## an O vacancy near the interface of amorphous Al2O3 on amorphous InGa3Zn2O8, 1.2 Å into the amorphous Al2O3 from interface 1, at a site bonded to 2 Al + 1 Ga
HISS results
remark: one site in one model; one charge is only metastable; a nearby site is lower; a lower state of another sort isn't counted; includes a wider rearrangement of the stack; not converged with the cell's size; a lower structure may be missing; the same calculation in HSE06 missed its lab check
transition level above valence band of amorphous InGa3Zn2O8 (+2/+1): 4.20 eV

## H_i near the a-HfO₂/a-InGa₃Zn₂O₈ interface, 0.6 Å into the amorphous InGa3Zn2O8 from interface 2, bonded to 1 O at charge +1, bonded to 1 Ga + 1 Hf at charge -1
HSE06 results
remark: one site in one model; one charge is only metastable; this method missed its lab check
transition level above valence band of amorphous InGa3Zn2O8 (+1/0): 5.59 eV
transition level below conduction band of amorphous InGa3Zn2O8 (+1/0): -2.73 eV
transition level above valence band of amorphous HfO2 (+1/0): 5.51 eV
transition level below conduction band of amorphous HfO2 (+1/0): 0.04 eV